AlN (aluminum nitride), Pt-on-Al substitution, charge -1, spin 1, about Cs symmetry | DD-PBE0 on HSE06 geometries | net spin on all the Al atoms 0.10 electrons | net spin on all the N atoms 0.75 electrons | net spin on all the Pt atoms 1.15 electrons
α-Al2O3 (R-3c), Ca on Al's site, charge +2, spin 3/2, about C3 symmetry | r²SCAN on HSE06 geometries (remark: the ground state is unsure) | net spin on all the Al atoms -0.04 electrons | net spin on all the Ca atoms 0.04 electrons | net spin on all the O atoms 3.00 electrons